{"compound": "SiH2Cl2/β-Si3N4(10-10) (clean surface)", "system": "coverage 0.76 per nm², reacted: split into SiH2Cl (on N) and Cl (on Si), 1 Si-Cl bond opened", "method": "HSE06-D3//r2SCAN+rVV10", "remark": "not checked against measurements; other products may be lower", "energy change on reactive adsorption of the gas-phase molecule (negative if exothermic) [eV]": -4.38}
{"compound": "NF3 on C-type (bixbyite) In2O3(111) after fluorination to 3.4 bridging F per square nanometre", "system": "coverage 0.56 per nm², reacted: split into NO (with O from the surface, unbound) and 3 × F (on In), 3 F-N bonds opened", "method": "HSE06-D3//r2SCAN+rVV10", "remark": "not checked against measurements; other products may be lower", "energy change on reactive adsorption of the gas-phase molecule (negative if exothermic) [eV]": -4.27}
{"compound": "N2O on W(110) with one threefold-hollow O per two surface W atoms in a (2×1) arrangement", "system": "coverage 0.88 per nm², reacted: split into N2 (on W) and O (on W), 1 N-O bond opened", "method": "vdW-DF2", "remark": "not checked against measurements; other products may be lower", "energy change on reactive adsorption of the gas-phase molecule (negative if exothermic) [eV]": -4.43}
{"compound": "Ta(NMe2)5 adsorbed on bare GaN(10-10)", "system": "coverage 0.55 per nm², reacted: split into TaC8H24N4 (on Ga and N) and C2H6N (on Ga), 1 Ta-N bond opened", "method": "HSE06-D3//r2SCAN+rVV10", "remark": "not checked against measurements; other products may be lower", "energy change on reactive adsorption of the gas-phase molecule (negative if exothermic) [eV]": -2.95}
{"compound": "HBr adsorbed on bare NiO(100)", "system": "coverage 0.73 per nm², reacted: split into Br (on Ni) and H (on O), 1 Br-H bond opened", "method": "r2SCAN+rVV10", "remark": "not checked against measurements; no Hubbard U", "energy change on reactive adsorption of the gas-phase molecule (negative if exothermic) [eV]": -1.45}
{"compound": "InMe3 adsorbed on bare rutile GeO2(110)", "system": "coverage 0.93 per nm², reacted: split into InC2H6 (on O) and CH3 (on Ge), 1 In-C bond opened", "method": "HSE06-D3//r2SCAN+rVV10", "remark": "not checked against measurements; depends on the slab's thickness", "energy change on reactive adsorption of the gas-phase molecule (negative if exothermic) [eV]": -3.09}
{"compound": "bare m-HfO2(001) with adsorbed B2H6", "system": "coverage 0.95 per nm², reacted: split into BH2 (on Hf and O) and BH4 (on Hf), 2 B-H bonds opened", "method": "ωB97M-V//r2SCAN+rVV10", "remark": "not checked against measurements; the surface is metastable, as it has a lower form; other products may be lower", "energy change on reactive adsorption of the gas-phase molecule (negative if exothermic) [eV]": -2.58}
{"compound": "NF3/hexagonal La2O3(0001) (clean)", "system": "coverage 0.83 per nm², reacted: split into NO (with O from the surface, on La and O) and 3 × F (on La), 3 F-N bonds opened", "method": "rev-vdW-DF2//r2SCAN+rVV10", "remark": "not checked against measurements; other products may be lower", "energy change on reactive adsorption of the gas-phase molecule (negative if exothermic) [eV]": -6.30}
{"compound": "SiMe3Cl adsorbed on bare Si(111), with adatoms and rest atoms (2×2)", "system": "coverage 0.65 per nm², reacted: split into SiC3H9 (on Si) and Cl (on Si), 1 Si-Cl bond opened", "method": "rev-vdW-DF2//r2SCAN+rVV10", "remark": "the same calculation in r2SCAN+rVV10 missed its lab check; other products may be lower", "energy change on reactive adsorption of the gas-phase molecule (negative if exothermic) [eV]": -1.88}
{"compound": "SiHCl3 over fluorinated rutile TiO2(110) bearing F at 5.2 nm⁻² in terminal and 5.2 nm⁻² in bridging sites", "system": "coverage 0.87 per nm², reacted: split into SiCl3 (on O) and H (on O), 1 Si-H bond opened", "method": "RPBE-D3//r2SCAN+rVV10", "remark": "not checked against measurements; electrons probably enter the slab's conduction band, so it's sensitive to the cell and method; depends on the slab's thickness; the surface is metastable, as it has a lower form; other products may be lower", "energy change on reactive adsorption of the gas-phase molecule (negative if exothermic) [eV]": -1.60}
{"compound": "SiHCl3 on unpassivated InP(110)", "system": "coverage 0.68 per nm², reacted: split into SiHCl2 (on P) and Cl (on In), 1 Si-Cl bond opened", "method": "HSE06-D3//r2SCAN+rVV10", "remark": "the same calculation in r2SCAN+rVV10 missed its lab check; other products may be lower", "energy change on reactive adsorption of the gas-phase molecule (negative if exothermic) [eV]": -1.71}
{"compound": "adsorbed BCl3 on bare Ni(100)", "system": "coverage 1.04 per nm², reacted: split into BCl (on Ni) and 2 × Cl (on Ni), 2 B-Cl bonds opened", "method": "vdW-DF2", "remark": "the same calculation in r2SCAN+rVV10 missed its lab check; other products may be lower", "energy change on reactive adsorption of the gas-phase molecule (negative if exothermic) [eV]": -2.39}